* Cu self-diffusion along the coincidence interface of Cu(111) with Al-terminated α-Al2O3(0001), matched at 13:4 surface cells, rotated by 13.9°, Al2O3 strained by -4.2% and -4.2%: RPBE (remark: the same calculation in r2SCAN missed its lab check; an idealized interface; metastable, as the host can rebuild around the defect; the cell's two interfaces act on each other across the thin layer) E_m(Cu_i) along [1̄01], self-interstitial 0.36 eV, E_m(Cu_i) along [12̄1], self-interstitial 0.36 eV
* Cu self-diffusion along the coincidence interface of Cu(111) with Ti(0001), matched at 4:3 surface cells, rotated by 30°, Ti strained by -0.6% and -0.6%: RPBE (remark: the same calculation in r2SCAN missed its lab check; an idealized interface; may depend on the cell's width) E_m(Cu_i) along [1̄01], self-interstitial 0.48 eV, E_m(Cu_i) along [12̄1], self-interstitial 0.48 eV